{"formula": "monoclinic HfO₂(1̄11) hydroxylated to 2.3 bridged and 2.3 terminal OH groups/nm²", "case": "surface Hf atom (bonded to 6 O, and to O of the adsorbate; 1.9 Å below the adsorbate-free surface's top heavy atom) beside the adsorbed product of the step O-W(NtBu)2(NMe2)* + H2O → O-W(NtBu)2(OH)* + HNMe2 (earlier: W(NtBu)2(NMe2)2 binds at O-H and loses NMe2 as HNMe2), surface coverage 0.76 nm⁻²", "xc": "PBEsol ΔSCF on r2SCAN+rVV10 geometries", "remark": "its lab check passed, but had no case like this; its calibration, in a metal, may not carry over; the product may have lower forms; less sure for a transition metal in a compound", "core-level Hf 4f7/2 binding energy (from the vacuum level of the adsorbate-free surface, calibrated to one measured line) [eV]": 20.92}